Relaxed structures from a DFT study of S on P's site at the perfect screw dislocation in InP (F-43m)

They can include metastable forms and reference structures, such as a clean host or a free molecule. Learned potentials proposed many of the starting structures, and made any amorphous part.

The defect in the dipole's cell (In288P287S, charge +1), relaxed in r2SCAN:
576
Lattice="22.1075 -20.4519 2.0873 21.4886 20.4519 -2.0897 0 0 16.707" pbc="T T T"
In 31.321 10.648 -1.024
P 14.4 9.719 -0.795
P 28.896 9.853 -0.793
In 14.392 7.163 -0.703
P 26.484 6.435 -0.603
P 21.648 9.806 -0.568
In 16.806 10.588 -0.635
In 24.055 10.68 -0.611
P 16.806 13.146 -0.602
In 26.46 14.111 -0.636
P 19.251 6.375 -0.542
In 21.655 7.25 -0.521
P 24.051 13.237 -0.538
In 19.209 14.021 -0.509
In 19.281 3.823 -0.383
P 19.189 16.575 -0.346
In 21.587 17.461 -0.324
In 42.378 0.418 0.025
P 21.498 20.007 -0.025
In 6.024 0.499 0.106
In 31.284 0.467 0.29
P 26.752 -3.796 0.413
In 14.699 -3.074 0.411
P 5.917 3.037 0.415
In 37.405 3.747 0.444
In 29.163 -2.927 0.512
P 34.981 2.815 0.622
P 12.348 -4.046 0.737
In 8.327 3.848 0.678
In 12.286 -6.563 0.818
P 8.329 6.416 0.783
P 31.631 -7.217 0.86
In 32.557 7.229 0.927
P 10.749 9.777 1.019
P 32.549 9.787 1.026
In 10.747 7.21 1.131
P 9.838 -7.249 1.183
In 34.028 -6.372 1.235
P 30.117 6.482 1.238
P 33.99 -3.772 1.335
In 13.173 10.585 1.25
In 27.688 10.706 1.328
P 13.232 2.89 1.379
In 30.046 3.971 1.421
P 15.617 6.337 1.421
P 27.696 13.266 1.416
P 11.15 -0.614 1.52
In 18.025 7.202 1.53
In 25.273 7.287 1.495
P 18.02 9.759 1.468
P 25.278 9.842 1.466
In 20.426 10.632 1.523
In 15.582 13.997 1.47
P 4.944 -3.783 1.645
In 36.433 -3.037 1.637
In 7.342 -2.875 1.564
P 27.703 2.995 1.628
In 15.629 3.778 1.583
P 22.872 6.406 1.574
P 20.418 13.189 1.578
In 22.823 14.064 1.57
P 20.495 2.965 1.737
In 22.891 3.851 1.729
P 22.792 16.616 1.747
P 36.255 -0.487 1.976
In 13.459 0.382 2.002
In 27.691 0.429 1.979
P 18.2 -0.468 2.11
P 25.322 -0.425 2.063
In 20.59 0.421 2.059
In 38.698 0.382 2.087
In 2.387 0.457 2.082
P 7.238 -0.355 2.172
P 20.806 -17.487 2.404
In 23.209 -16.598 2.412
P 23.096 -3.841 2.39
In 18.281 -3.017 2.385
P 15.883 -3.895 2.525
In 25.495 -2.961 2.45
P 38.638 2.922 2.498
In 4.719 3.877 2.521
P 23.181 -14.044 2.563
In 18.329 -13.262 2.603
In 25.59 -13.175 2.644
In 20.734 -9.827 2.613
P 20.724 -7.269 2.558
In 23.131 -6.395 2.567
P 15.912 -14.141 2.708
P 18.324 -10.703 2.666
P 25.588 -10.614 2.671
P 28.003 -7.179 2.723
In 15.893 -6.449 2.664
P 30.461 -3.758 2.712
In 11.038 -3.018 2.697
In 27.997 -9.741 2.814
P 9.554 3.125 2.838
In 33.799 3.787 2.832
In 13.487 -9.857 2.885
P 13.488 -7.305 2.92
In 30.425 -6.337 2.908
P 33.786 6.347 2.955
In 9.486 0.589 3.088
In 31.26 0.6 3.235
In 31.331 10.671 3.155
P 35.284 -7.308 3.3
In 8.627 -6.329 3.317
P 11.984 6.346 3.271
P 31.364 3.13 3.402
In 11.989 3.774 3.392
In 28.899 7.293 3.387
P 14.382 9.761 3.386
P 28.91 9.847 3.388
P 8.664 -3.757 3.516
In 32.837 -3.039 3.531
In 14.394 7.197 3.476
In 16.797 10.604 3.541
In 26.458 14.1 3.535
P 19.243 6.356 3.636
P 26.494 6.436 3.573
P 21.646 9.794 3.609
In 24.052 10.67 3.568
P 16.79 13.164 3.573
P 24.05 13.225 3.636
P 37.681 -3.897 3.697
P 16.854 2.918 3.719
In 26.502 3.884 3.718
In 21.647 7.237 3.656
In 19.198 14.032 3.67
In 40.081 -3.019 3.837
In 3.704 -2.949 3.779
P 24.111 3.001 3.832
In 19.261 3.799 3.798
P 19.167 16.589 3.836
In 21.57 17.472 3.859
P 39.999 -0.469 4.11
P 29.015 -0.371 4.059
In 16.894 0.382 4.135
In 24.177 0.455 4.144
P 14.456 -0.488 4.248
P 3.535 -0.415 4.163
P 21.804 -0.445 4.16
In 35.266 0.383 4.223
In 42.393 0.42 4.162
In 5.908 0.457 4.248
P 21.462 20.018 4.163
P 24.425 -17.45 4.481
In 19.567 -16.65 4.511
P 19.496 -3.875 4.481
In 21.893 -2.991 4.461
In 19.519 -6.428 4.644
P 26.738 -3.788 4.586
In 14.633 -3.033 4.586
P 5.943 3.019 4.594
In 37.432 3.782 4.645
P 19.549 -14.093 4.676
P 26.801 -14.02 4.738
In 21.96 -13.213 4.657
P 21.953 -10.654 4.703
In 24.364 -9.781 4.746
P 17.115 -7.302 4.737
P 24.357 -7.221 4.675
In 29.139 -2.899 4.671
P 32.962 -0.627 4.716
In 14.719 -13.276 4.836
In 17.122 -9.856 4.769
In 26.767 -6.349 4.778
P 35.03 2.891 4.842
In 29.21 -13.171 4.925
P 14.715 -10.726 4.927
P 29.207 -10.615 4.919
P 12.193 -3.778 4.887
In 8.326 3.964 4.9
P 31.635 -7.251 5.04
In 12.231 -6.37 4.987
P 8.315 6.497 4.974
In 32.546 7.222 5.093
In 31.628 -9.812 5.154
P 10.751 9.79 5.2
P 32.548 9.782 5.199
In 10.754 7.226 5.307
P 9.833 -7.217 5.364
In 34.083 -6.573 5.405
P 30.128 6.424 5.441
P 34.146 -4.052 5.491
In 13.172 10.591 5.469
In 27.681 10.7 5.499
P 13.215 2.827 5.59
In 30.112 3.866 5.571
P 15.609 6.315 5.591
P 18.018 9.754 5.637
P 25.274 9.83 5.643
P 27.679 13.253 5.594
In 7.366 -2.922 5.715
P 22.871 6.405 5.75
In 18.018 7.193 5.705
In 25.274 7.274 5.672
In 20.426 10.631 5.696
P 20.423 13.19 5.747
In 15.581 13.988 5.666
In 22.83 14.069 5.741
P 4.953 -3.8 5.814
In 36.499 -3.08 5.811
P 27.713 3.035 5.813
In 15.615 3.749 5.77
P 20.498 2.964 5.911
In 22.894 3.852 5.905
P 22.806 16.624 5.912
In 9.461 0.552 6.04
In 27.807 0.496 6.127
P 18.193 -0.48 6.206
P 36.57 -0.537 6.177
P 25.413 -0.4 6.242
In 20.574 0.417 6.198
P 7.122 -0.416 6.299
In 38.904 0.4 6.269
In 2.37 0.456 6.295
In 13.355 0.345 6.435
In 18.266 -3.024 6.542
P 20.799 -17.488 6.57
In 23.202 -16.605 6.58
P 23.114 -3.828 6.578
In 25.514 -2.94 6.636
P 23.181 -14.05 6.736
P 20.732 -7.259 6.742
In 23.14 -6.385 6.749
P 15.871 -3.909 6.657
P 38.687 2.927 6.674
In 4.713 3.876 6.671
In 18.34 -13.245 6.784
In 25.589 -13.177 6.821
P 25.581 -10.62 6.846
In 20.741 -9.816 6.794
In 15.89 -6.462 6.823
P 15.929 -14.114 6.901
P 18.332 -10.688 6.851
P 27.987 -7.207 6.893
P 30.41 -3.803 6.854
In 13.482 -9.861 7.021
In 27.994 -9.767 6.986
P 13.476 -7.306 7.016
P 32.947 -0.619 6.972
P 9.543 2.986 6.968
In 33.745 3.786 7.031
In 30.402 -6.365 7.072
In 11.043 -3.128 7.129
P 33.771 6.35 7.133
In 31.321 10.649 7.331
P 11.969 6.339 7.443
In 8.606 -6.351 7.508
In 32.838 -3.139 7.452
In 11.94 3.773 7.544
In 28.891 7.3 7.537
P 35.276 -7.304 7.561
P 11.151 -0.613 7.611
P 31.347 2.996 7.621
P 14.399 9.72 7.561
P 28.898 9.848 7.56
P 8.614 -3.794 7.729
In 14.392 7.163 7.651
In 16.805 10.588 7.718
In 24.058 10.678 7.743
In 26.462 14.109 7.716
P 19.254 6.375 7.812
P 26.493 6.429 7.753
In 21.659 7.248 7.834
P 21.65 9.804 7.786
P 16.805 13.146 7.751
P 24.052 13.235 7.815
In 19.209 14.021 7.845
P 37.671 -3.909 7.92
In 3.72 -2.936 7.946
P 16.889 2.934 7.902
In 26.507 3.875 7.914
In 40.068 -3.025 8.035
P 24.109 3.001 8.01
In 19.285 3.823 7.975
P 19.188 16.576 8.008
In 21.587 17.462 8.029
In 35.156 0.339 8.14
P 3.622 -0.397 8.338
P 21.769 -0.436 8.325
P 28.917 -0.42 8.278
In 17.101 0.406 8.308
In 24.16 0.453 8.286
P 21.499 20.007 8.329
P 14.771 -0.533 8.4
P 39.994 -0.481 8.371
In 42.378 0.418 8.379
In 6.023 0.499 8.46
In 31.251 0.555 8.528
In 21.875 -2.983 8.631
P 24.415 -17.447 8.657
In 19.596 -16.631 8.692
P 19.475 -3.865 8.653
In 21.971 -13.208 8.832
In 19.507 -6.421 8.82
P 26.749 -3.803 8.765
In 14.7 -3.073 8.765
P 5.917 3.038 8.768
In 37.419 3.752 8.798
P 19.564 -14.081 8.852
P 26.804 -14.018 8.915
P 21.96 -10.652 8.88
In 17.108 -9.848 8.948
In 24.368 -9.783 8.924
P 17.099 -7.29 8.916
P 24.36 -7.226 8.854
In 29.16 -2.93 8.865
In 14.701 -13.255 9.014
In 26.769 -6.359 8.953
P 35.016 2.826 8.978
In 8.326 3.849 9.031
In 29.207 -13.148 9.135
P 14.69 -10.693 9.104
P 29.213 -10.592 9.108
P 12.348 -4.045 9.091
P 8.329 6.416 9.137
P 31.631 -7.22 9.215
In 12.286 -6.562 9.172
In 31.64 -9.79 9.336
In 32.554 7.238 9.267
P 10.749 9.777 9.374
P 32.553 9.796 9.382
P 9.839 -7.247 9.537
In 10.746 7.21 9.485
In 34.028 -6.377 9.591
P 30.119 6.497 9.61
In 13.172 10.587 9.606
P 33.991 -3.78 9.693
P 13.232 2.89 9.732
In 30.123 3.967 9.694
In 27.692 10.705 9.679
P 15.617 6.337 9.774
In 25.281 7.283 9.846
P 18.02 9.76 9.822
P 25.281 9.84 9.82
P 27.697 13.265 9.769
In 15.582 13.996 9.824
In 7.342 -2.875 9.917
P 11.151 -0.613 9.873
In 15.629 3.779 9.936
P 22.878 6.406 9.929
In 18.025 7.202 9.883
In 20.427 10.632 9.875
P 20.418 13.189 9.931
In 22.824 14.064 9.922
P 4.944 -3.785 9.997
In 36.433 -3.04 9.989
P 27.747 3.015 9.99
P 20.504 2.967 10.094
In 22.904 3.85 10.09
P 22.792 16.616 10.1
P 36.256 -0.491 10.325
In 27.699 0.45 10.328
P 25.33 -0.42 10.415
In 13.459 0.382 10.356
In 20.594 0.422 10.415
In 38.696 0.382 10.44
In 2.387 0.457 10.436
P 18.203 -0.466 10.465
P 7.238 -0.355 10.525
P 23.098 -3.838 10.743
In 18.283 -3.015 10.739
P 20.808 -17.486 10.756
In 23.21 -16.598 10.765
In 25.498 -2.956 10.8
P 23.182 -14.044 10.917
P 20.726 -7.267 10.911
In 23.132 -6.392 10.921
P 15.885 -3.892 10.879
P 38.653 2.922 10.851
In 4.719 3.878 10.875
In 18.334 -13.258 10.957
In 25.59 -13.175 10.997
P 18.327 -10.699 11.019
P 25.588 -10.615 11.025
In 20.737 -9.824 10.966
In 15.895 -6.446 11.018
In 11.038 -3.017 11.05
P 15.921 -14.137 11.06
P 28.002 -7.18 11.076
P 30.459 -3.76 11.063
In 13.489 -9.852 11.237
In 27.996 -9.741 11.168
P 9.553 3.125 11.192
In 33.797 3.782 11.161
P 13.49 -7.3 11.275
In 30.423 -6.337 11.261
P 33.79 6.345 11.295
In 9.486 0.589 11.441
In 31.278 0.573 11.479
In 31.331 10.678 11.505
P 11.984 6.346 11.625
P 35.283 -7.306 11.659
In 8.627 -6.328 11.67
In 11.989 3.775 11.745
In 28.9 7.304 11.734
P 14.382 9.762 11.74
P 28.91 9.857 11.748
P 31.371 3.11 11.755
In 14.393 7.197 11.83
P 8.664 -3.756 11.869
In 32.831 -3.03 11.881
P 26.5 6.439 11.931
In 16.798 10.604 11.894
In 24.053 10.67 11.919
P 16.791 13.164 11.927
In 26.459 14.1 11.887
P 19.243 6.357 11.988
In 21.647 7.239 12.006
P 21.646 9.795 11.961
P 24.051 13.226 11.989
In 19.199 14.032 12.023
P 37.681 -3.899 12.05
In 3.705 -2.95 12.132
P 16.855 2.919 12.072
In 26.533 3.885 12.064
In 40.081 -3.02 12.191
P 24.135 3.006 12.193
In 19.261 3.8 12.151
P 19.168 16.588 12.189
In 21.57 17.472 12.212
P 29.034 -0.364 12.399
P 40 -0.469 12.463
P 3.535 -0.416 12.516
P 21.812 -0.441 12.515
In 16.895 0.382 12.489
In 42.393 0.42 12.515
In 24.187 0.458 12.496
P 21.463 20.018 12.517
P 14.457 -0.487 12.602
In 35.256 0.357 12.57
In 5.908 0.457 12.601
P 24.425 -17.45 12.835
P 19.499 -3.872 12.835
In 21.896 -2.988 12.814
In 19.577 -16.649 12.866
P 26.738 -3.786 12.937
In 14.634 -3.032 12.94
P 5.943 3.019 12.948
P 19.553 -14.091 13.03
In 21.962 -13.211 13.011
P 24.358 -7.22 13.028
In 19.521 -6.425 12.997
In 29.135 -2.887 13.014
In 37.45 3.783 12.992
P 26.802 -14.019 13.092
P 21.955 -10.653 13.057
In 17.124 -9.854 13.122
In 24.365 -9.78 13.099
P 17.118 -7.3 13.09
In 26.767 -6.346 13.13
P 32.939 -0.612 13.056
In 14.721 -13.276 13.182
P 12.194 -3.776 13.24
P 35.042 2.881 13.165
In 29.21 -13.17 13.279
P 14.717 -10.725 13.279
P 29.208 -10.613 13.273
In 12.232 -6.367 13.34
In 8.326 3.964 13.254
P 8.316 6.497 13.327
P 31.635 -7.248 13.394
In 32.556 7.234 13.418
In 31.629 -9.809 13.508
P 32.55 9.789 13.549
P 10.752 9.791 13.553
P 9.834 -7.211 13.719
In 10.754 7.227 13.66
In 34.08 -6.562 13.761
P 34.14 -4.038 13.847
In 30.115 3.904 13.849
P 30.138 6.449 13.803
In 13.172 10.593 13.822
P 13.214 2.827 13.943
P 15.609 6.314 13.944
In 27.677 10.707 13.853
In 25.269 7.28 14.018
P 18.018 9.755 13.99
P 25.272 9.835 13.997
In 20.426 10.631 14.048
P 27.677 13.259 13.95
In 15.582 13.988 14.02
In 7.366 -2.921 14.068
In 15.614 3.749 14.122
P 22.868 6.407 14.102
In 18.017 7.194 14.057
P 20.423 13.19 14.1
In 22.83 14.069 14.094
P 4.953 -3.8 14.167
In 36.5 -3.085 14.165
P 27.749 3.038 14.183
P 20.498 2.965 14.262
In 22.894 3.854 14.252
P 22.807 16.625 14.265
In 9.461 0.552 14.393
P 36.571 -0.54 14.527
In 27.829 0.491 14.463
P 18.195 -0.48 14.56
P 25.428 -0.392 14.596
In 20.576 0.418 14.55
In 38.905 0.398 14.621
In 2.37 0.456 14.649
P 7.122 -0.415 14.652
In 13.354 0.345 14.788
P 20.803 -17.488 14.928
In 23.205 -16.605 14.936
P 23.118 -3.824 14.932
In 18.267 -3.023 14.896
P 15.872 -3.908 15.01
In 25.518 -2.934 14.987
P 38.684 2.925 15.031
In 4.714 3.877 15.026
P 23.182 -14.049 15.091
In 18.342 -13.244 15.137
In 20.743 -9.815 15.148
P 20.734 -7.257 15.096
In 23.142 -6.382 15.102
In 25.59 -13.176 15.175
P 18.332 -10.688 15.205
P 25.583 -10.618 15.2
P 27.989 -7.203 15.246
In 15.891 -6.461 15.176
P 30.409 -3.793 15.203
P 15.93 -14.115 15.251
In 27.996 -9.764 15.34
P 32.942 -0.58 15.319
P 9.543 2.986 15.321
In 33.847 3.811 15.334
In 13.486 -9.858 15.369
P 13.478 -7.304 15.37
In 30.404 -6.357 15.425
In 11.042 -3.127 15.482
P 33.754 6.354 15.477
In 32.832 -3.115 15.804
P 11.969 6.339 15.796
P 35.276 -7.3 15.913
In 8.605 -6.349 15.862
In 11.94 3.773 15.897
In 28.875 7.309 15.887
P 11.15 -0.613 15.964
S 31.344 3.021 15.982
P 8.614 -3.793 16.084
P 37.671 -3.909 16.275
In 3.721 -2.936 16.3
P 16.886 2.933 16.253
In 26.495 3.885 16.255
In 40.069 -3.026 16.388
P 24.104 3.001 16.359
In 35.164 0.327 16.492
P 28.927 -0.403 16.632
In 24.162 0.452 16.636
P 39.994 -0.481 16.724
P 3.622 -0.397 16.691
P 21.771 -0.436 16.678
In 17.1 0.405 16.661
P 14.77 -0.534 16.753
P 24.417 -17.447 17.012
In 19.595 -16.632 17.048
P 19.475 -3.866 17.007
In 21.876 -2.983 16.984
P 19.563 -14.081 17.206
In 21.971 -13.208 17.186
P 21.96 -10.652 17.234
P 24.362 -7.223 17.207
In 19.506 -6.422 17.173
P 26.805 -14.017 17.269
In 17.106 -9.852 17.301
In 24.369 -9.781 17.278
P 17.097 -7.293 17.27
In 26.772 -6.355 17.307
In 14.704 -13.259 17.364
In 29.207 -13.147 17.489
P 14.685 -10.698 17.456
P 29.213 -10.591 17.462
In 31.64 -9.788 17.689
